DFT results

Ti2Co intermetallic (No. 140)
functional: LDA
density of states within about 0.2 eV of the Fermi energy: 1.307 states/eV per atom

Cs2RbAgF6 (Fm-3m)
functional: r2SCAN
remark: doubtful: a missing or small moment may come from starting with too little spin, or none
density of states within about 0.2 eV of the Fermi energy: 0.998 states/eV per atom

NiPdHg2 (P4/mmm)
functional: AM05
density of states within about 0.2 eV of the Fermi energy: 0.377 states/eV per atom

HfTa2C (Cmmm), +1% uniaxial strain along [100]
functional: SG4
density of states within about 0.2 eV of the Fermi energy: 0.489 states/eV per atom
average electron speed at the Fermi level: 4.239 10⁵ m/s
E_strain: 1.569 meV atom⁻¹
uniaxial stress (tension positive): 3.209 GPa

Al4Ru5 intermetallic (No. 139)
functional: BLYP
remark: doubtful
density of states within about 0.2 eV of the Fermi energy: 0.731 states/eV per atom

MoCo5 intermetallic (No. 65), under biaxial strain of +3% in the (100) plane
functional: PBEsol
density of states within about 0.2 eV of the Fermi energy: 1.305 states/eV per atom
spin polarization near E_F: -28.86 %
maximum local spin moment: 1.194 μB
E_strain: 17.15 meV atom⁻¹
average in-plane stress (tensile positive): 8.068 GPa

MoPtSe3Te (No. 8), at 1.5 GPa
functional: r²SCAN+rVV10
density of states within about 0.2 eV of the Fermi energy: 0.649 states/eV per atom

IrCo4Pt2 (R3m)
functional: r2SCAN
density of states within about 0.2 eV of the Fermi energy: 0.880 states/eV per atom
spin polarization near E_F: -44.48 %
maximum local spin moment: 2.013 μB